Calculated properties

monoclinic La₄MgMo₂O₁₂ (C2/m, No. 12) | r2SCAN+U | G 46 GPa | elastic modulus 124 GPa
NaNbS2 (P63/mmc), temperature: 300, grain: 20, mass of: Na, mass: 63.5 | Boltzmann equation in r2SCAN, with Na's mass set to 63.5 | coherence fraction κC/(κP + κC) at 300 K from r2SCAN BTE calculations with one element's mass modified 0.50 % | four-phonon contribution to the total scattering rate of heat-carrying phonons at 300 K with one element's mass modified (BTE, r2SCAN) 18.0 % | phonon MFP at 50% κL accumulation at 300 K from the r2SCAN BTE with the atomic mass of one element modified 31.2 nm | lattice thermal conductivity along the a axis at 300 K from the Boltzmann transport equation in r2SCAN with the atomic mass of one element changed 15.27 W/m-K | κl,b (300 K, BTE, r2SCAN, mass substitution on one element) 15.27 W/m-K | c-axis lattice thermal conductivity at 300 K from the Boltzmann transport equation in r2SCAN with the atomic mass of one element altered 4.15 W/m-K
rhombohedral Hf₃ON (R3c, No. 161) | DFT (r2SCAN) | B0 213 GPa
tetragonal Ba₃TiO₅ (I4/mcm, No. 140) | DFT (r2SCAN) | G 38 GPa | elastic modulus 98 GPa